DFT results

crystal; space group; system; theory; remark; result; expt.
SiH₃N(CH₃)₂* on Si-terminated C54-TiSi₂(111) with 3.7 preadsorbed N(CH₃)₂* per nm²; -; lateral cell area: 1.36 nm²; rev-vdW-DF2; "this method missed its lab check on clean surfaces; an adsorbed state may be short-lived; it may split as it lands"; binding energy to the surface (negative if bound) -0.40 eV; -
pristine α-Al₂O₃(11̄02); -; "S atom (in SH; bonded to H, and to Al of the surface; accepting an H bond from O) of reacted H2S (split into SH (on Al) and H (on O)), areal coverage of 0.82 per square nanometer"; r2SCAN+rVV10; other products may be lower; "S-H bond distance 1.35 Å; interatomic distance of the S-Al bond (adsorbate to substrate) 2.31 Å; H···A hydrogen-bond length (accepted from O) 2.07 Å; height h above the top non-H atom of the adsorbate-free slab 2.0 Å"; -
α-quartz SiO₂(101̄0) with 7.6 vicinal silanols per nm²; -; "F atom (in F5W; bonded to W; accepting an H bond from O; one of 5 alike) of the adsorbed product of the step O-H* + WF6 → O-WF5* + HF, areal coverage of 0.76 per square nanometer"; PBEsol ΔSCF on r2SCAN+rVV10 geometries; "its lab check passed, but had no case like this; the product may have lower forms"; BE(F 1s) relative to E_vac of the surface prior to adsorption (single-line experimental calibration) 692.04 eV; -
monoclinic HfO2; P21/c; Sr on Hf's site next to Zr on Hf's site, charge -1, spin 1/2, about C1 symmetry; hybrid DFT (HSE06); -; "N↑ − N↓ summed over all Hf atoms -0.03 electrons; N↑ − N↓ summed over all O atoms 1.01 electrons; N↑ − N↓ summed over all Sr atoms 0.02 electrons; N↑ − N↓ summed over all Zr atoms 0.00 electrons"; -
amorphous In-Ga-Zn oxide (In:Ga:Zn = 1:4:1); -; O atom (bonded to 3 Ga at 1.84 to 1.98 Å), defect-free, quenched sample 5; LAK on r2SCAN geometries; "such values missed their lab check; a learned potential made the glass"; ¹⁷O quadrupole coupling C_Q (eQV_zz/h) 4.95 MHz; -
Si₀.₅Ge₀.₅ (001) 2x1, clean, fully strained to Si, in-plane strain −2.0%; -; "reaction AsH3(g) → AsH2* + H* (dissociative adsorption; AsH2 goes to the Si atom and H to the Ge atom) at the two atoms of one dimer (bare Si and bare Ge), lateral cell area of 2.36 nm²"; rev-vdW-DF2//r2SCAN+rVV10; "not checked against measurements; one random arrangement of the alloy"; "pre-reaction adsorption energy, negative when bound -0.78 eV; product energy referenced to the separated reactants -1.64 eV"; -
a single Mg adatom at an A step (with a square microfacet) of Rh(111); -; -; transition-state theory on r2SCAN+rVV10 with PBEsol's prefactor; "this method missed its lab check on barriers; the slab's magnetism may be an artefact"; "downhill hop rate across the step edge, per path, 25 °C 56000 s⁻¹; downhill hop rate across the step edge, per path, 100 °C 1.9e+06 s⁻¹; downhill hop rate across the step edge, per path, 250 °C 1e+08 s⁻¹; downhill hop rate across the step edge, per path, 400 °C 9.3e+08 s⁻¹"; -
splitting of adsorbed CH₃CH₂CH₂C into adsorbed CH₃CH₂CHC and one hydrogen adatom on the silicon-terminated (210) face of HfSi (axis lengths b < c < a); -; -; RPBE//rev-vdW-DF2; not checked against measurements; energy of reaction with all species adsorbed separately 0.32 eV; -
3C-SiC; -; Al substituting for Si, total magnetic moment 1 μB for q = 0 and 0 μB for q = -1; HISS; this method missed its lab check; "(0/−1) acceptor level above the valence band 0.34 eV; (0/−1) acceptor level below the conduction band 2.41 eV"; SiC (3C, F-43m): defect level above the valence band = 250 meV (for Al, 298 K, acceptor), defect level above the valence band = 200 meV (for Al, acceptor, approximate value, Hall effect)
clean SrO-terminated tetragonal SrTiO₃(001) surface after substitution of 5.0 O nm⁻² by 2 Cl each; -; A = 1.21 nm² per surface cell; HSE06//r2SCAN+rVV10; a rebuilt layer, which a real surface needn't reach; "E_HOMO of the slab's top half (vs. vacuum level) -7.36 eV; lowest empty level of the top half of the slab, measured from vacuum -4.16 eV"; -
gas-phase dissociation CoCp(CO)(NCMe) → Co(CO)(NCMe) + Cp; -; NCMe: acetonitrile; PBE0-D3(BJ)//ωB97X-D3(BJ); "not checked against measurements; a ground state's spin is unsure"; 0 K bond dissociation energy 2.67 eV; -
indium gallium oxide (amorphous, 2 In per 1 Ga); -; "O atom (neighbours Ga at 1.88 Å (which has 4 O), In at 2.06 Å (4 O), In at 2.08 Å (5 O); 2.71 Å from the defect) at an O vacancy holding one H (charge +1; as H on metal; the missing O was bonded to 4 In; nearest metals In at 2.2 Å, In at 2.2 Å, In at 2.5 Å, In at 2.6 Å and Ga at 3.6 Å)"; LAK on r2SCAN geometries; "such values missed their lab check; a learned potential made the glass"; "¹⁷O quadrupole coupling C_Q (eQV_zz/h) 5.55 MHz; asymmetry parameter of the nuclear quadrupole interaction 0.45"; -